Calculated properties

When monoclinic BaCo2RuO5 (Cm) is calculated with r²SCAN+U (remark: the magnetic order is undecided), the Fermi-level spin polarization magnitude is 1 %.
When trigonal AuCr2SbO4 (P3) is calculated with r²SCAN+U+rVV10, the Fermi-level spin polarization magnitude is 2 % and the lowest energy among non-FM spin configurations, referenced to FM is -70 meV per magnetic atom.
We ran DFT (r2SCAN) on monoclinic NbMoO2 (Pm) (remark: the magnetic order is undecided) and found that its Fermi-level spin polarization magnitude is 36 %.